formula; system; theory; remark; Gibbs energy of reaction at 25 °C [kJ/mol]
reaction between CH3COOH and Si(OH)2(CH3)(OSiH3) in aqueous solution giving Si(OH)2(CH3)(OC(O)(CH3)) and SiH3(OH); un-ionized molecules at 1 M in pure water, without explicit solvation; ωB97M-V/C-PCM//B3LYP-D4; checked against only a few measurements; 23.7
reaction of Si(NH2)(OSiH3)2(NHSiH3) with H2O2 in water to give SiH3(NH2) and Si(NH2)(OOH)(OSiH3)2; un-ionized molecules at 1 M in pure water, without explicit solvation; DLPNO-CCSD(T)/CBS//B3LYP-D4 plus ωB97M-V/SMD solvation; checked against only a few measurements; -15.1
aqueous reaction HF + H7FO12Si8 (SMILES F[Si]12O[SiH]3O[SiH]4O[SiH]5O[SiH](O3)O[SiH](O[SiH](O5)O[SiH](O4)O1)O2) → H8F2O12Si8 (SMILES O[SiH]1O[SiH]2O[SiH]3O[SiH](O1)O[SiH]1O[SiH](O3)O[SiH](O2)O[Si](F)(F)O1); un-ionized molecules at 1 M in pure water, without explicit solvation; PBE0-D3(BJ)/SMD//B3LYP-D4; "checked against only a few measurements; the continuum hydrates HF too weakly"; 0.3
reaction of HF with SiF3(CF3) in water to give CHF3 and SiF4; un-ionized molecules at 1 M in pure water, without explicit solvation; DLPNO-CCSD(T)/CBS//B3LYP-D4 plus ωB97M-V/SMD solvation; "checked against only a few measurements; the continuum hydrates HF too weakly"; -187.6
reaction of CH3C(O)OOH with Ge(GeH3)3(OGeH3) in water to give CH3COOH and Ge(GeH3)2(OGeH3)2; un-ionized molecules at 1 M in pure water, without explicit solvation; ωB97M-V/C-PCM//B3LYP-D4; checked against only a few measurements; -363.2
reaction of S(O)2(OH)(OOH) with SiH(OH)2(SiH3) in water to give H2SO4 and SiH(OH)2(OSiH3); un-ionized molecules at 1 M in pure water, without explicit solvation; LC-ωPBE-D3(BJ)/SMD//B3LYP-D4; checked against only a few measurements; -562.6
reaction of S(O)2(OH)(OOH) with Si(OH)3(GeH3) in water to give H2SO4 and Si(OH)3(OGeH3); un-ionized molecules at 1 M in pure water, without explicit solvation; r2SCAN-D4/SMD//B3LYP-D4; checked against only a few measurements; -474.9
reaction of Si(OH)3(N(CH3)(SiH3)) with H2O in water to form SiH3(NHCH3) and Si(OH)4; un-ionized molecules at 1 M in pure water, without explicit solvation; DLPNO-CCSD(T)/CBS//B3LYP-D4 plus ωB97M-V/SMD solvation; checked against only a few measurements; -43.3
reaction of S(O)2(OH)(OOH) with SiH(OH)2(SiH3) in water to give H2SO4 and Si(OH)3(SiH3); un-ionized molecules at 1 M in pure water, without explicit solvation; ωB97M-V/C-PCM//B3LYP-D4; checked against only a few measurements; -467.3
aqueous reaction H3PO4 + Sc(OH)2(NHScF2(H2O))(H2O) → ScF2(OP(O)(OH)2)(H2O) + Sc(OH)2(NH2)(H2O); un-ionized molecules at 1 M in pure water, without explicit solvation; LC-ωPBE-D3(BJ)/SMD//B3LYP-D4; checked against only a few measurements; -95.5
aqueous-phase reaction between SiF3(CH2SiH3) and H3PO4 giving SiF3(OP(O)(OH)2) and SiH3(CH3); un-ionized molecules at 1 M in pure water, without explicit solvation; PBE0-D3(BJ)/SMD//B3LYP-D4; checked against only a few measurements; -52.3